First-principles data

With r2SCAN+U, we obtain for Mo2Ni2NaO10H3 (space group C2/m) a field gradient Vzz (Na) of 0.91 ×10²¹ V/m², a field gradient's asymmetry (Na) of 0.54, a quadrupole coupling size (Na) of 2.30 MHz, a highest NQR line (Na) of 1.20 MHz, a field gradient Vzz (Ni) of -2.40 ×10²¹ V/m² and a field gradient's asymmetry (Ni) of 0.66.
Calculations on Rh2YLa (space group P4/mmm) with r²SCAN yield a field gradient Vzz (Rh) of 2.27 ×10²¹ V/m² and a field gradient's asymmetry (Rh) of 0.00.